{"compound": "amorphous In-Ga-O with In:Ga = 2:1", "system": "In atom (bonded to 6 O; to 5 O without the defect; 3.45 Å from the defect) at an O vacancy with one H 2.8 Å away (charge -1; as H on metal; the missing O was bonded to 2 In and 2 Ga; the metals nearest to the vacant site are In at 1.8 Å, Ga at 1.9 Å, In at 2.2 Å, Ga at 2.5 Å and Ga at 3.6 Å)", "method": "r²SCAN", "remark": "such values missed their lab check, which had only other elements; a learned potential made the glass; metals trap two of the electrons, and in HSE06 such forms are almost never as stable as charge +1; includes a lasting rearrangement of the glass", "¹¹⁵In quadrupole coupling C_Q (eQV_zz/h) [MHz]": -206, "electric field gradient asymmetry parameter": 0.78}
{"compound": "amorphous In-Zn oxide (In:Zn = 1:1)", "system": "In atom (bonded to 6 O at 2.09 to 2.51 Å), defect-free, quenched sample 5", "method": "r2SCAN with semicore states", "remark": "such values missed their lab check, which had only other elements; a learned potential made the glass", "¹¹⁵In quadrupole coupling C_Q (eQV_zz/h) [MHz]": 273}
{"compound": "In₂O₃ (amorphous)", "system": "In atom (bonded to 6 O; 2.86 Å from the defect) at interstitial H (charge -1; as a hydroxyl; nearest metals In at 2.5 Å, In at 2.6 Å, In at 2.7 Å, In at 2.9 Å and In at 3.0 Å)", "method": "LAK on r2SCAN geometries", "remark": "such values missed their lab check, which had only other elements; a learned potential made the glass; it may ionize in a larger cell; metals trap two of the electrons, and in HSE06 such forms are almost never as stable as charge +1", "¹¹⁵In quadrupole coupling C_Q (eQV_zz/h) [MHz]": -345}
{"compound": "amorphous In-Zn oxide (In:Zn = 2:1)", "system": "In atom (bonded to 5 O; 3.88 Å from the defect) at an O vacancy (charge 0; the missing O was bonded to 4 In; nearest metals In at 1.7 Å, In at 2.4 Å, In at 2.5 Å, In at 2.8 Å and Zn at 3.7 Å)", "method": "HSE06 on r2SCAN geometries", "remark": "such values missed their lab check, which had only other elements; a learned potential made the glass; includes a lasting rearrangement of the glass; the sign means little, as η is near 1", "¹¹⁵In quadrupole coupling C_Q (eQV_zz/h) [MHz]": 159}